{"compound": "•Ga≡N3 defect near the SiO2/GaN(1-100) interface", "system": "0.7 Å into the GaN from interface 2, total charge 0, reaction: Ga• + HF → Ga-F + H", "method": "RPBE", "remark": "one path at one site in one model; an end point may not be fully relaxed; more than one step, with one saddle converged; not checked against measurements", "ETS relative to neutral DB + HF(g) [eV]": 1.98}
{"compound": "HCHO adsorbed on Ru(0001) precovered with p-cymene at 0.6 molecules per nm²", "system": "1.59 nm² cell, cymene: p-cymene", "method": "rev-vdW-DF2", "net QTAIM charge on the adsorbate [e]": -0.65, "change in work function due to adsorption [eV]": -0.03, "upper end of the adsorbate's harmonic vibrational spectrum [cm-1]": 2953}
{"compound": "bare (111) slab of bixbyite-phase In2O3", "system": "C atom (bonded to 2 H, N and C; C-N 1.48 Å, C-C 1.52 Å) of intact adsorbed Hf(NEtMe)4, coverage 0.56 × 10¹⁴ cm⁻²", "method": "r²SCAN ΔSCF on r²SCAN+rVV10 geometries", "remark": "not checked against measurements", "C 1s XPS peak shift in binding energy, referenced to C with bonds to 2 H, N and C in Hf(NEtMe)4 vapour [eV]": 0.32, "C 1s ΔBE (initial state) relative to C bonded to N, C and 2 H in gaseous tetrakis(ethylmethylamino)hafnium [eV]": 1.60, "final-state (screening) contribution to the C 1s core-level shift relative to C bonded to 2 H, N and C in gaseous Hf(NEtMe)4 [eV]": -1.28}
{"compound": "a free-standing (-111) film of 6 cation layers cut from monoclinic (P21/c) HfO2", "system": "with 2 H2O taken up on each face, doped with 2 N for O and 1 O vacancy per 44 Å² cell, dopants in the second cation layer", "method": "LDA on r²SCAN+rVV10 geometries", "remark": "the same calculation in r2SCAN+rVV10 missed its lab check", "energy of segregation from the center of the slab (negative if exothermic) [eV per N]": -0.057}
{"compound": "gas-phase dissociative ionization e⁻ + PCl2(OtBu) → PCl2⁺ + OtBu + 2 e⁻", "method": "CCSD(T)//ωB97X-D3(BJ)", "remark": "not checked against measurements", "0 K thermochemical limit for the reaction [eV]": 12.35}
{"compound": "Mo", "space_group": "Im-3m", "system": "ordered alloy with Be substituting for 1 of 16 Mo atoms, neutral Mo15Be supercell, space group Pm-3m, uniaxial tension along [100], transverse stresses relaxed", "method": "r2SCAN", "bond length d of the most stretched Mo–Mo pair at a tensile strain of 12.5% [Å]": 3.528, "bond length d of the most stretched Mo–Mo pair at a tensile strain of 13.8% [Å]": 3.568, "bond length d of the most stretched Mo–Mo pair at a tensile strain of 15% [Å]": 3.572}
{"compound": "the reaction Hf(NH3)I4* → Hf(NH2)(HI)I3* on Hf/N-terminated HfN(100)", "method": "RPBE//rev-vdW-DF2", "activation energy from the adsorbed reactant [eV]": 1.53}
{"compound": "gas-phase reaction Ru(C2H5)Cp(CO)2 + C6H5OH → Ru(OC6H5)Cp(CO)2 + C2H6", "system": "second reactant: a molecular model of a phenolic hydroxyl; surface modeled: an oxidised carbon mask, or a resist", "method": "ωB97M-V//ωB97X-D3(BJ)", "remark": "not checked against measurements", "singlet TS enthalpy at 298 K with respect to the isolated reactants (step 2 of 2) [kJ mol⁻¹]": 84.8}